DFT results

r²SCAN run on cubic Pt₇Sc in Fm3̄m, cubic, Sc_Pt (q = 0) defect (next to 12 Pt), 32-atom supercell finished: mean outward NN displacement Δr around the defect = -0.010 Å, greatest distance moved by any host atom = 0.010 Å
r²SCAN run on orthorhombic MoNbTa₆ in Cmmm, orthorhombic, Nb_Ta (q = 0) defect (next to 8 Ta), 32-atom supercell finished: mean outward NN displacement Δr around the defect = -0.011 Å, greatest distance moved by any host atom = 0.028 Å
r²SCAN run on tetragonal Ir₇Mn in I4/mmm, tetragonal, V_Ir (q = 0) defect (site 3 of 3), 32-atom supercell finished: mean outward NN displacement Δr around the defect = -0.025 Å, greatest distance moved by any host atom = 0.092 Å
r²SCAN run on Cu4I3Cl in P-43m, neutral Cl vacancy, 32-atom cell finished: mean outward NN displacement Δr around the defect = -0.881 Å, greatest distance moved by any host atom = 0.881 Å